First-principles data

bare Ta(110) surface, surface Ta atom (bonded to 10 Ta, and to 2 C and 2 O of the adsorbate; level with the adsorbate-free surface's top heavy atom; one of 2 alike) beside intact adsorbed Mo(CO)6, coverage 0.81 × 10¹⁴ cm⁻²
functional: r2SCAN on r2SCAN+rVV10 geometries
ground-state QTAIM charge of Ta: 0.72 e
Q_Bader of Ta (final state, incl. core-hole charge): 0.01 e